At the r2SCAN with HSE06 band edges level, a Ga monovacancy in GaNO2Zn2 (space group Cmc21, orthorhombic) (chemical potentials set by the host's decomposition products) shows a formation energy with Fermi level at valence band top (charge +3) of 2.60 eV.